Simulation summary

* Pd₂Au₂Al (space group I4/mmm): r2SCAN cell length a 2.945 Å, unit-cell parameter c 18.00 Å
* CsNbP₂O₈ (space group C2/m), S atom occupying an O lattice site (site 3 of 3), 1 in 24: HSE06 cell length a 8.817 Å, unit-cell parameter b 5.292 Å, unit-cell parameter c 9.219 Å, average nearest-neighbor distance at the doped site 2.046 Å, relative change in volume per atom 2.758 %
* trigonal GeSb₄Te₇: r²SCAN+rVV10 cell length a 4.273 Å, unit-cell parameter c 24.02 Å [experiment: a = 4.21, c = 23.65 Å (hexagonal)]
* Ga₆Al₂AsSb₇ (space group P3m1): r2SCAN cell length a 4.296 Å, unit-cell parameter c 28.29 Å
* HfZrMoN₃ (space group P6̄m2): r2SCAN cell length a 3.048 Å, unit-cell parameter c 16.67 Å
* LaY₅Sb₆ (space group C2/m), Sr atom occupying an Y lattice site (site 3 of 3), 1 in 15: PBEsol cell length a 7.593 Å, unit-cell parameter b 13.16 Å, unit-cell parameter c 7.591 Å, mean dopant-site bond length (CN = 6) 3.179 Å, relative change in volume per atom 1.224 %
* Ga₄Al₃N₇ (space group Cm): r2SCAN cell length a 13.67 Å, unit-cell parameter b 3.144 Å, unit-cell parameter c 7.694 Å
* Ta₂VO₆ (space group P4₂/mnm), Se atom occupying an O lattice site (site 2 of 2), 1 in 24: r2SCAN (remark: not the ground state) cell length a 4.833 Å, unit-cell parameter c 9.215 Å, mean dopant-site bond length (CN = 3) 2.395 Å, relative change in volume per atom 3.726 %